Formula; Space group; Case; Functional; Result
CaPdAuAg; I-4m2; -; r2SCAN; "density of electronic states g(E) within roughly 0.2 eV on either side of the Fermi level 0.249 states/eV per atom; mean carrier speed at the Fermi energy 9.181 10⁵ m/s"
Co2Fe; P-3m1; -; PBEsol; "density of electronic states g(E) within roughly 0.2 eV on either side of the Fermi level 1.150 states/eV per atom; spin polarization near EF -76.49 %; largest single-site spin moment (m_max) 2.660 Bohr magnetons"
K2O4PtRb; I-4m2; (100)-oriented surface, 15.8 Å thick film; HSE06; density of electronic states g(E) within roughly 0.2 eV on either side of the Fermi level 0.569 states/eV per atom
In2Ti3; -; (10-11)-oriented film, slab thickness ca. 8 Å, Miller indices {411} in the underlying cubic lattice, Tl substitution at the outermost In positions; optB86b-vdW; "density of electronic states g(E) within roughly 0.2 eV on either side of the Fermi level 1.309 states/eV per atom; spin polarization near EF -14.93 %; largest single-site spin moment (m_max) 0.810 Bohr magnetons"